Simulation summary

According to PBE-D3(BJ), ATS-SiO2 (380 K, 1 bar) has an energy ΔE above the quartz-type phase of 10.2 kJ/mol per T.
According to PBE-D3(BJ), AlAsO4 with ATO topology at 330 K and 4 bar has an energy ΔE above the quartz-type phase of 10.9 kJ/mol per T.
According to PBE-D3(BJ), AlPO4 (framework type CAN) at T = 351 K and p = 8 bar has an energy ΔE above the quartz-type phase of 10.4 kJ/mol per T.
At the PBE-D3(BJ) level, ATS-type GeO2 at 270 K and 2 bar shows an energy ΔE above the quartz-type phase of 13.8 kJ/mol per T.
At the PBE-D3(BJ) level, STF-type SiGeO4 (375 K, 6 bar) shows an energy ΔE above the quartz-type phase of 17.8 kJ/mol per T.